r2SCAN+D3(BJ)-ATM gives B1 Cl2 K1 S3 Zn2 [R32] (remark: doubtful) a hole effective mass (harmonic mean over directions) of 1.018 m₀.

PBEsol gives In3 Sc2 Ti1 [P4/mmm] an atomic volume of 20.4 Å³/atom.

PBE0 predicts that Ir1 P1 S1 [P2_13] has a calculated band gap Eg of 3.63 eV.

B3LYP gives β-PbO2 (+0.75% strain applied along the [100] axis) a strain energy of -0.203 meV/atom and a σ_uniaxial (tensile > 0) of 0.169 GPa.